First-principles data

| Compound | Space group | System | Method | Remark | Effective mass of electrons [mₑ] |
|---|---|---|---|---|---|
| scheelite-type MoBaO<sub>4</sub> | I4<sub>1</sub>/a | -3% strain applied along the [100] axis | hybrid DFT (HSE06) | doubtful | 2.19 |
| C<sub>4</sub>H<sub>2</sub>N<sub>10</sub>O<sub>7</sub> | Pc | at a pressure of 3 GPa | rVV10 | doubtful | 4.57 |
| Mg<sub>2</sub>Be<sub>4</sub>SeTe<sub>5</sub> | Cm | - | DFT (PBEsol) | doubtful | 0.38 |
| SnCaO<sub>3</sub> | R-3 | [0001]–[1-100] shear strain: +0.75% | GLLB-SC | - | 0.45 |
| SnAg<sub>2</sub>SrS<sub>3</sub>Se | P1 | - | DFT (r2SCAN) | - | 0.29 |
| RhTeBr | C2/m | - | rMS-RPBEl | doubtful | 0.41 |
| Al<sub>2</sub>Se<sub>5</sub> | C2/m | at a pressure of 1.5 GPa | DFT (LDA) | - | 0.22 |
| Al<sub>6</sub>AsN<sub>5</sub> | P31m | - | TASK | - | 0.30 |
| SnZr<sub>2</sub>SrBa<sub>2</sub>O<sub>9</sub> | P-3m1 | - | DFT (PBEsol) | - | 0.76 |
| C<sub>2</sub>H<sub>4</sub>P<sub>4</sub> | Cc | at a pressure of 1.5 GPa | r²SCAN+D3(BJ) | - | 0.78 |
| ZnHgMg<sub>2</sub>Se<sub>3</sub>S | Cm | - | hybrid DFT (HSE06) | - | 0.17 |
| AgNCO | Cm | - | hybrid DFT (HSE06) | - | 0.93 |
| Sb<sub>4</sub>TeSe<sub>3</sub>Br<sub>4</sub> | P3m1 | - | r²SCAN+D4 | - | 0.32 |
| CoRbO<sub>2</sub> | P6<sub>3</sub>/mmc | - | DFT (PBEsol) | doubtful | 1.48 |
| Cd<sub>3</sub>Pb<sub>2</sub>S<sub>4</sub>Se | R3m | - | DFT (PBEsol) | - | 0.65 |
| Ga<sub>2</sub>TeSe | P-6m2 | - | DFT (LDA) | doubtful | 0.27 |
| C<sub>18</sub>H<sub>10</sub>Se<sub>2</sub> | P2<sub>1</sub>/c | - | r²SCAN+D4 | doubtful | 3.64 |
| C<sub>4</sub>H<sub>5</sub>N<sub>3</sub>O<sub>2</sub> | P1 | at a pressure of 6 GPa | rVV10 | - | 2.08 |
| ZrP2O6H2 | P-3m1 | +1.6% biaxial strain in the (0001) plane | HLE17 | doubtful | 1.53 |
| MgAl2Se2S2 | P-4 | - | DFT (PBEsol) | - | 0.39 |
| Na<sub>3</sub>Ba<sub>3</sub>As<sub>2</sub>Bi | P-62m | at a pressure of 3 GPa | DFT (PBEsol) | - | 0.22 |
| CuLiSe | P6<sub>3</sub>/mmc | - | DFT (LDA) | - | 0.13 |
| Au<sub>2</sub>Se | Pn-3m | - | DFT (r2SCAN) | - | 0.32 |
| Nb2Re2S7Te | Pm | +1% uniaxial strain along [010] | HLE17 | doubtful: the gap is so narrow that the bands may be inverted | 4.84 |
| ZnGa4As4S | R3m | - | DFT (PBEsol) | - | 0.04 |
| CSe<sub>2</sub> | P4<sub>2</sub>/mnm | at a pressure of 4 GPa | SOGGA | - | 0.56 |
| Zn<sub>2</sub>CdMg<sub>3</sub>Se<sub>6</sub> | Cm | - | DFT (r2SCAN) | - | 0.17 |
| HgGaN3O6 | R3 | - | DFT (r2SCAN) | - | 0.50 |
| Bi<sub>3</sub>O<sub>4</sub>I | P4/mmm | - | hybrid DFT (HSE06) | - | 0.23 |
| Ca<sub>2</sub>SeF<sub>2</sub> | P-3m1 | - | hybrid DFT (HSE06) | - | 0.54 |
| orthorhombic FeS<sub>2</sub> | - | -1.2% strain applied along the [010] axis | optB88-vdW | - | 1.46 |
| CaLi4Sb2 | R-3m | - | LMBJ | - | 0.43 |